First-principles data

RPBE on rescaled r²SCAN geometries predicts that cleavage along a (111) plane doped with Ru at Cu sites in cubic Cu (copper) (space group Fm-3m, cubic) (Γ_Ru = 6.03 nm⁻² (1 per 3 primitive 2D cells), cell charge q = 0, cleaved between atomic planes spaced by 2.06 Å) (remark: not checked against measurements; may be of another magnetic state) has a change in the rigid work of separation per Ru atom (from the pure crystal's) of 0.28 eV, a peak traction (in rigid separation, estimated at r2SCAN's peak opening) of 20.1 GPa and a relative change in the peak traction (from the pure crystal's, estimated at r2SCAN's peak opening) of 16.2 %.